Calculated properties

1. hexagonal SnNi2Sb (P-6m2, No. 187): r2SCAN meta-GGA DOS near EF (about ±0.4 eV) 0.468 states/eV per atom
2. trigonal AlFeF6 (P-31c, No. 163), neutral antisite Al on the Fe sublattice, supercell size: 48 atoms: DFT-LDA total magnetic moment per cell 25 μB, maximum local spin moment 4.304 μB
3. RhPCl2 (P3m1), sheet, 1 layer: HSE06+D3 (remark: doubtful) E_vac − E_CBM 4.56 eV
4. TaNO (C2/m), Ge substituting for Ta (next to 3 N and 3 O), 1 in 12: DFT-LDA (remark: doubtful: it includes the strain energy of another functional's geometry) substitutional energy 6.46 eV